crystal & space group & system & expt. & theory & formation energy from the elements [eV per atom] \\
\hline
thallium arsenic selenide & R3m & - & - & DFT (PBEsol) & -0.3 \\
uranium tetraboride & P4/mbm & - & formation enthalpy -58.7 kcal/mol (298 K) & MS2 & -0.4 \\
fluorite-type mercuric fluoride & - & structure relaxed at the r²SCAN level & formation enthalpy -422.6 kJ/mol, or -1.46 eV/atom (fluorite (C1), 298.15 K) & RPA & -1.5 \\
antifluorite potassium oxide & Fm-3m & - & formation enthalpy -363 kJ/mol (cubic) & rev-vdW-DF2 & -1.2 \\
cubic calcium titanate & Pm-3m & - & CaTiO3 (Pnma): formation enthalpy -397.4 kcal/mol & HSE06 hybrid DFT & -3.2 \\
beta-Ge3N4 & P63/m & - & Ge3N4 (phase not stated): formation enthalpy -65.3 kJ/mol (298 K) & DFT-LDA & -0.3 \\
K$_3$B$_6$O$_{10}$Br & R3m & - & - & r2SCAN meta-GGA & -2.5 \\
double perovskite Ca$_2$AlNbO$_6$ & - & - & - & RPBE & -2.8 \\